Calculated properties

potassium indium sulfide (KInS2) (space group R-3m)
functional: r2SCAN+rVV10
remark: doubtful: it includes the strain energy of another functional's geometry
heat of formation: -1.19 eV per atom

ReWS2TeSe (space group Pm)
functional: r2SCAN+rVV10
remark: doubtful: it includes the strain energy of another functional's geometry
heat of formation: -0.40 eV per atom

nickel oxide (NiO), (001) film, thickness of about 8 Å, with substitution of the outermost Ni by Zn
functional: GGA-PBE
mean distance to the closest neighbouring atom: 2.104 Å
height difference Δz between the highest and lowest atoms: 6.482 Å
dNN between a substituted site and the rest of the film: 2.107 Å

Ni2SSe (space group P-6m2)
functional: PET-OMat-S (machine-learned potential)
Hill-averaged shear modulus GH: 16.32 GPa
Young's modulus (Voigt–Reuss–Hill average): 46.81 GPa
elastic constant C11: 153.9 GPa
elastic constant C12: 107.5 GPa
elastic constant C13: 95.47 GPa
elastic constant C33: 160.9 GPa